First-principles data

substrate-free HfO$_2$ film 6 cation layers thick, cut parallel to the (001) plane of the antipolar Pbca crystal, indexed in a 10.0 × 5.2 × 5.0 Å basis, double-sided H$_2$O adsorption, 2 per side per 52 Å² cell | r²SCAN+rVV10 (remark: not checked against measurements; sensitive to the arrangement of H) | mean bond length of O bound to 3 cations (at the face with the lower vacuum level): 2.08 Å | mean Bader charge of O bound to 3 cations (at the face with the lower vacuum level): -1.28 e | mean bond length of O bound to 4 cations (at the face with the lower vacuum level): 2.20 Å | mean Bader charge of O bound to 4 cations (at the face with the lower vacuum level): -1.35 e | mean bond length of OH bound to 1 cation (at the face with the lower vacuum level): 1.97 Å | mean Bader charge of OH bound to 1 cation (at the face with the lower vacuum level): -0.65 e